diffusion Monte Carlo on cohesion (with LDA's fixed nodes) run on Ba5OS4 (I4) finished: DMC atomization energy per atom = 4.88 eV per atom
r²SCAN run on tetragonal ThHg2Sn(001) (I4/mmm) finished: surface energy per unit area = 0.68 J/m2
r²SCAN run on tetragonal GaAlSb2 (P-4m2) finished: magnetic moment per atom = 0.00 μB/atom
r²SCAN run on tetragonal Sm4Cd3 (I4/mmm), along: 0 0 1 finished: c-axis ideal tensile strength σ_ideal = 2.37 GPa, ε at σ_max in tension = 10 %
r²SCAN run on cubic Dy2Mo2O7 (Fd-3m) finished: density ρ = 7.75 g/cc, formation energy with respect to competing phases = 55 meV per atom, electronic density of states at the Fermi level N(EF) = 0.23 per eV per atom
diffusion Monte Carlo on cohesion (with LDA's fixed nodes, against r2SCAN) run on hexagonal Ba3MgSb2O9 (P63/mmc) finished: DMC correction to E_coh = -0.01 eV per atom
HSE06 run on rhombohedral RbTbO2 (R-3m) (remark: 4f levels left out) finished: calculated Eg^dir = 5.21 eV, calculated band gap with SOC = 5.00 eV
r²SCAN run on YCuAl (P-62m), (10-10) surface finished: surface energy per unit area = 1.53 J/m2
r2SCAN linear response run on tetragonal ScMnPt2 (P4/mmm), transition: Néel finished: mean-field Néel temperature T_N from linear-response theory = 893 K, θCW (linear response) = 21 K, spin-wave bandwidth (linear response) = 169 meV, magnon velocity from linear response = 47.6 km/s
r²SCAN run on pyrite-type nickel diarsenide finished: elastic shear modulus = 75 GPa, E = 187 GPa
r²SCAN run on LaPdPtGa2 (P4/nmm), (112) surface finished: surface energy per unit area = 1.14 J/m2
r²SCAN run on monoclinic MnFe2Ga3(11-2) (C2/m) finished: surface energy per unit area = 1.23 J/m2
r²SCAN run on orthorhombic MoMn2B4 (Immm) finished: calculated E_gap = 0.00 eV
r2SCAN+rVV10 run on monoclinic Fe5Ge2(31-1) (C2/m) finished: surface energy per unit area = 1.87 J/m2
r²SCAN run on trigonal Ti6Ga2C (P-3m1) finished: density ρ = 5.37 g/cc, formation energy with respect to competing phases = 44 meV per atom, cohesive energy of the solid = 5.13 eV per atom, electronic density of states at the Fermi level N(EF) = 0.75 per eV per atom
r²SCAN run on LaPdAl3 (I4mm) finished: ΔEf = -0.75 eV per atom